Simulation summary

Q: What does r2SCAN give for Si2CGe (space group Pmn21) (remark: doubtful: it includes the strain energy of another functional's geometry)?
A: The formation energy is 0.16 eV per atom.

Q: What does PBEsol give for the (11-20) face of HgSnN2 (space group P3m1) (thickness t = 5.3 Å)?
A: The EA is 4.96 eV.

Task: estimate the LDA result for the neutral nitrogen vacancy in GaN (space group P63mc) (+3.6% biaxial (0001) strain, 36-atom supercell, N-rich conditions) (remark: doubtful: it includes the strain energy of another functional's geometry).
Answer: E_form 4.57 eV

Q: What does HSE06@PBE give for a sheet of WMoO6 (space group Pm) (1 layer) (remark: doubtful)?
A: The EA is 6.56 eV.

Task: estimate the LDA result for the neutral chromium vacancy in spinel ZnCr2Se4 (28 atoms per supercell) (remark: doubtful: the moment doesn't fit the electron count, so bands are partly filled on this k-mesh).
Answer: net magnetic moment of the simulation cell (spin only) 18.18 μB and highest spin moment of any atom 3.268 μB

Task: estimate the SevenNet-0 (machine-learned potential) result for Ta2NbC3 (space group I4/mmm) (remark: without LO-TO splitting).
Answer: highest phonon wavenumber at q = 0 (without LO–TO splitting) 597 cm-1

Task: estimate the optB88-vdW result for the (110) face of Ti4AgCu (space group P4/mmm) (thickness t = 6.2 Å).
Answer: workfunction 4.08 eV

Q: What does r2SCAN give for selenium on the carbon site (site 1 of 2) in Ta6C2N (space group P312) (1 of 6 replaced)?
A: The density of states N(E) averaged over approximately EF ± 0.4 eV is 0.332 states/eV per atom.

Q: What does PBEsol give for a two-dimensional crystal of Hf2ZrS3Se3?
A: The ionization potential (IP) is 5.82 eV.

Task: estimate the PBE result for Sr6AlGaN6 (space group P-6).
Answer: computed band gap 0.55 eV

Q: What does PBE give for Hf substituting for Nb in NbNiSi (space group F-43m) (1 in 8)?
A: The unit-cell parameter a is 5.683 Å, the average distance from the impurity site to the 4 nearest atoms is 2.487 Å and the relative change in volume per atom is 0.678 %.

Task: estimate the PBE result for LuH3O3 (space group P63).
Answer: computed largest energy gap near the Fermi level 4.023 eV and computed E_LUMO − E_HOMO 4.023 eV

Task: estimate the LAK result for In2NP (space group R3m).
Answer: density of states N(E) averaged over approximately EF ± 0.4 eV 0.067 states/eV per atom

Q: What does PBEsol give for the neutral fluorine vacancy (site 4 of 4) in CsAs4F13 (space group I-4) (36 atoms per supercell)?
A: The net magnetic moment of the simulation cell (spin only) is 1 μB.

Task: estimate the revPBE+D3(BJ) result for BiSbBr6 (space group C2).
Answer: average electron effective mass 0.65 m_e

Q: What does PBE give for Cs4CaPbSn2Br12 (space group I4/mmm)?
A: The computed band gap is 1.34 eV.